Simulation summary

r²SCAN+rVV10 predicts that the reaction O-H* + Co(iPr-amd)2 → O-Co(iPr-amd)* + HiPr-amd (first ligand exchange; iPr-amd = N,N'-diisopropylacetamidinato) on hydroxylated α-Al2O3(0001), with 15.3 bridging OH per nm² (1.37 nm² cell) (remark: crowded by its periodic images) has a transition-state interatomic distance of the H–N bond made in the reaction of 1.34 Å, a transition-state interatomic distance of the Co–O bond made in the reaction of 2.18 Å, a TS bond length of the O–H bond that is cleaved of 1.21 Å, a TS bond length of the shorter of the two Co–N bonds that are cleaved of 2.01 Å, a R(Co-N) in the transition-state geometry, longer of the two bonds broken of 2.87 Å and a lower bound on the imaginary frequency of the transition state of 991 cm-1. r²SCAN+rVV10 gives the reaction Si-H* + Mn(iPr-amd)2 → Si-Mn(iPr-amd)* + HiPr-amd (ligand exchange on a hydrogen-ended surface; iPr-amd = N,N'-diisopropylacetamidinato) on H-terminated Si(100)-(2×1) with one H per dimer atom (1.18 nm² cell) (remark: crowded by its periodic images) a transition-state interatomic distance of the H–N bond made in the reaction of 1.55 Å, a transition-state interatomic distance of the Mn–Si bond made in the reaction of 2.97 Å, a TS bond length of the Si–H bond that is cleaved of 1.72 Å, a TS bond length of the shorter of the two Mn–N bonds that are cleaved of 2.03 Å, a R(Mn-N) in the transition-state geometry, longer of the two bonds broken of 2.76 Å and a lower bound on the imaginary frequency of the transition state of 957 cm-1. r²SCAN+rVV10 predicts that the reaction N-H* + N-Ga(NH2)2* → (N)2Ga(NH2)* + NH3 (condensation; following N-H* + GaMe3 → N-GaMe2* + CH4 and then N-GaMe2* + NH3 → N-GaMe(NH2)* + CH4 and then N-GaMe(NH2)* + NH3 → N-Ga(NH2)2* + CH4; the grafted Ga is bonded to one N and one NH2 of the surface) on (0001)-oriented beta-Si3N4 with surface concentrations of 6.0 NH2/nm2 and 6.0 NH/nm2 (1.50 nm² cell) (remark: the saddle covers only part of the step) has a TS bond length of the new H-N bond of 1.04 Å, a TS bond length of the scissile N-H bond of 2.18 Å and a TS bond length of the scissile Ga-N bond of 1.98 Å. r²SCAN+rVV10 predicts that the reaction Mg-O-H* + SiMe3(NMe2) → Mg-O-SiMe3* + HNMe2 (next cycle's ligand exchange; following O-H* + MgCp2 → O-Mg(C5H5)* + CpH and then O-Mg(C5H5)* + H2O → O-Mg(OH)* + CpH; the grafted Mg is bonded to two O and one OH of the surface) on SiO2(101) (α-cristobalite, 4.9 single silanols/nm²) (1.63 nm² cell) (remark: the reference surface relaxed to a lower form; the saddle covers only part of the step; the starting fragment isn't quite the equation's) has a TS bond length of the new H-N bond of 1.02 Å, a TS bond length of the new Si-O bond of 1.85 Å, a TS bond length of the scissile O-H bond of 2.26 Å and a TS bond length of the scissile Si-N bond of 2.08 Å. r²SCAN+rVV10 gives the reaction O-H* + Ti(NMe2)4 → O-Ti(NMe2)3* + HNMe2 (first ligand exchange) on hydroxylated MgO(111), with 13.1 bridging OH per nm² (0.91 nm² cell) (remark: crowded by its periodic images) a TS bond length of the new H-N bond of 1.39 Å, a TS bond length of the new Ti-O bond of 1.91 Å, a TS bond length of the scissile O-H bond of 1.18 Å, a TS bond length of the scissile Ti-N bond of 2.32 Å and a lower bound on the imaginary frequency of the transition state of 1110 cm-1.